DFT results

ZnTe with 11% ZnSe, doped with 10^17.87 cm⁻³ P, grown at 1000 °C with anion share 0.27 by HSE (33% exact exchange) defect energies with mass action -> log₁₀ of the free-hole density n<sub>h</sub> in cm⁻³ 17.57, log10 of the solid solubility limit in atoms/cm³ 19.47, thermodynamic supersaturation -0.787 eV
TbTh2Al6 in C2/m by DFT (r2SCAN) -> ΔE<sub>f</sub> -0.50 eV/atom
4H-BN (thickness 3.3 µm, doping 7e15 cm⁻³) by DFT (PBEsol) -> formation enthalpy from the binaries 6.9 meV per atom
RaBaO<sub>2</sub> in Fd-3m, cubic by hybrid DFT (HSE06) -> calculated band gap 3.19 eV
ZrVAs in I4/mmm by DFT (r2SCAN) -> net magnetic moment μ 0.00 μ_B/atom
H3CO–Si(O)–Si–CH3 dimers at +1% strain by VASP (PBE, initial state) -> Si 2p core-level shift of the right atom -0.12 eV
CoBe<sub>2</sub>Al<sub>3</sub> in C2/m, monoclinic by DFT (r2SCAN) -> volume per atom 11.6 Å³ per atom
C15 CaNi<sub>2</sub> in Fd-3m, cubic by DFT (r2SCAN) -> ΔE<sub>f</sub> -0.12 eV/atom